DFT results

one Bi atom on free-standing graphene with a four-atom hole (one C and its three neighbours) whose 6 rim atoms each carry one H by HSE06+rVV10 on r²SCAN+rVV10 geometries (remark: the same calculation in r2SCAN+rVV10 missed its lab check) => energy of the most strongly bound site measured from the adatom state on the pristine sheet -0.29 eV
InP(110) + 2.7 Br/nm² (adsorbed on the bare surface), 1.47 nm² cell by r²SCAN+rVV10 (remark: a rebuilt layer, which a real surface needn't reach) => ⟨q_Bader⟩ before modification, lifted surface In bonded to 2 added Br 0.87 e, average Bader atomic charge after the modification, for lifted surface In bonded to 2 of the added Br 1.16 e, ⟨d(In–P)⟩ before modification (unbroken back bonds, lifted surface In bound to 2 added Br) 2.509 Å, mean d(In–P) of intact back bonds after modification (lifted surface In bearing 2 added Br) 2.591 Å
a bilayer of H-MoSTe (Te-Mo-S from the bottom) on H-MoSTe (S-Mo-Te from the bottom) in AbA CbC stacking, sites lettered from the bottom, anions in capitals by rev-vdW-DF2 with spin-orbit coupling (remark: not checked against measurements) => calculated band gap 0.96 eV
ferroelectric lithium metaniobate [R3c], chromium in an interstitial position (Cr_i) by DD-RSH-CAM (remark: this charge state isn't settled) => nearest-neighbor Cr-O distance (charge state 0) 1.94 Å
HfSiO4 (hafnium(IV) silicate) [I41/amd], silicon–phosphorus complex (Si_Hf–P_Si), charge 0, spin 1/2, about C1 symmetry, nucleus: Si with 3 O at 1.75 to 1.78 Å, part of the defect and with the most spin by DD-PBE0 on HSE06 geometries => Voronoi spin population of the atom 0.609 electrons
(001)-oriented monoclinic ZrO2 after surface hydroxylation (7.5 × 10¹⁴ OH/cm² in bridging sites), N atom (in C9H17N2Zr; bonded to 2 C and Zr) of the adsorbed product of the step O-H* + ZrCp(NMe2)3 → O-Zr(C5H5)(NMe2)2* + HNMe2, coverage 0.93 per nm² by PBEsol ΔSCF on r²SCAN+rVV10 geometries (remark: its lab check passed, but had no case like this; the product may have lower forms) => BE(N 1s) relative to E_vac of the surface prior to adsorption (single-line experimental calibration) 402.44 eV
amorphous In-Ga-Zn oxide (In:Ga:Zn = 1:4:1), In atom (neighbours O at 2.04, 2.06, 2.17, 2.22 and 2.57 Å; nearest metal Ga at 3.23 Å; 4.25 Å from the defect) at an O vacancy holding one H (charge 0; as H on metal; the missing O was bonded to 1 In, 1 Ga and 1 Zn; nearest metals In at 1.9 Å, Ga at 1.9 Å, Zn at 2.3 Å, Ga at 3.5 Å and Ga at 3.7 Å) by DFT-r2SCAN (remark: not checked against measurements; a learned potential made the glass; it may ionize in a larger cell; this method's Ga and In couplings were 30 to 70% too small in two measured radicals; the isotropic part lacks core polarization; this form is never the stable one in HSE06) => a_iso(¹¹⁵In) 945 MHz, ¹¹⁵In HFCC (smallest-magnitude principal component) 940 MHz, A_mid(¹¹⁵In) (hyperfine principal value of intermediate magnitude) 943 MHz, principal hyperfine parameter Aii of ¹¹⁵In (largest in magnitude) 953 MHz
layered hexagonal (held flat) ZnO with Zr on 2.08% of the cation sites and compensating vacancies on 2.08% of the cation sites, stress-free, one quasi-random Zn46ZrO48 cell by DFT-PBEsol (remark: not checked against measurements) => energy relative to the wurtzite phase 95.2 meV per formula unit
GaN (gallium mononitride), manganese–cadmium complex (Mn_Ga–Cd_Ga), charge -1, spin 2, about Cs symmetry by r²SCAN on HSE06 geometries => summed spin population Σρ(Cd) 0.00 electrons, summed spin population Σρ(Ga) 0.12 electrons, summed spin population Σρ(Mn) 3.71 electrons, summed spin population Σρ(N) 0.17 electrons
polar o-phase (Pca21) Hf0.5Zr0.5O2(001) with TaN(110) top and bottom contacts shorted together, 8 cation planes thick, ordered alloy, rock-salt TaN strained to fit the film, abrupt single-domain model, polarization counted from cubic fluorite by RPBE on r²SCAN+rVV10 geometries (remark: not checked against measurements) => electric field across the film thickness (negative when opposing the polarisation) -4.1 MV/cm
Ni interstitial in a-Ta2O5, charge 0, mean over cells' lowest sites by DFT-r2SCAN (remark: this method missed its lab check; a learned potential made the glass) => shortest Ni–X distance (X = any atom) 1.85 Å
F-terminated amorphous SiO2 (4.1 F nm⁻²), surface Si atom (bonded to F and 3 O, and to N of the adsorbate; 0.9 Å below the adsorbate-free surface's top heavy atom) beside intact adsorbed NMe3, coverage 0.69 per nm² by r²SCAN on r²SCAN+rVV10 geometries (remark: one small patch, and a learned potential made the glass; the surface is metastable, as it has a lower form) => Bader charge on Si in the ground state 3.22 e, Bader charge on Si in the core-hole state, including the charge of the hole 3.34 e